1. monoclinic CsRbYInO4 (P2/m): SevenNet-0 (machine-learned potential) shear modulus (Hill average) 36.95 GPa, Young's modulus (Hill average) 95.76 GPa, Poisson's ratio (Hill average) 0.296, longitudinal speed of sound in a polycrystal 4.724 km/s, transverse speed of sound in a polycrystal 2.543 km/s, elastic Debye temperature 324.6 K
2. hexagonal Mg4Pt2GaGe (P-6m2): SevenNet-l3i5 (machine-learned potential) shear modulus (Hill average) 18.67 GPa, Young's modulus (Hill average) 52.02 GPa, elastic constant C11 136.0 GPa, elastic constant C12 106.2 GPa, elastic constant C13 48.70 GPa, elastic constant C33 94.72 GPa
3. Nb2AlN (P63/mmc): PET-OMat-S (machine-learned potential) shear modulus (Hill average) 79.36 GPa, Young's modulus (Hill average) 208.0 GPa, elastic constant C11 237.6 GPa, elastic constant C12 127.4 GPa, elastic constant C13 160.6 GPa, elastic constant C33 302.3 GPa
4. trigonal Hg6SSe2Te3 (P3m1): PBEsol shear modulus (Hill average) 13.14 GPa, Young's modulus (Hill average) 35.98 GPa, elastic constant C11 63.61 GPa, elastic constant C12 40.04 GPa, elastic constant C13 32.42 GPa, elastic constant C33 76.98 GPa
5. rhombohedral SrCu2Cd (R-3m): MACE-MPA-0 (machine-learned potential) shear modulus (Hill average) 15.65 GPa, Young's modulus (Hill average) 40.98 GPa, elastic constant C11 77.59 GPa, elastic constant C12 48.11 GPa, elastic constant C13 13.27 GPa, elastic constant C33 44.95 GPa
6. rhombohedral Na2LiInCl6 (R3): PET-MAD-S 1.6 (machine-learned potential) shear modulus (Hill average) 8.62 GPa, Young's modulus (Hill average) 21.86 GPa, elastic constant C11 38.37 GPa, elastic constant C12 13.41 GPa, elastic constant C13 6.93 GPa, elastic constant C33 19.99 GPa
7. monoclinic Zr2Ta2CN (P2/m): SevenNet-0 (machine-learned potential) shear modulus (Hill average) 58.51 GPa, Young's modulus (Hill average) 158.6 GPa, Poisson's ratio (Hill average) 0.356, longitudinal speed of sound in a polycrystal 5.021 km/s, transverse speed of sound in a polycrystal 2.376 km/s, elastic Debye temperature 321.1 K
8. tetragonal Na3AuI2 (I4/mmm): PET-MAD-S 1.6 (machine-learned potential) shear modulus (Hill average) 9.86 GPa, Young's modulus (Hill average) 25.10 GPa, elastic constant C11 31.94 GPa, elastic constant C12 15.90 GPa, elastic constant C13 7.47 GPa, elastic constant C33 40.42 GPa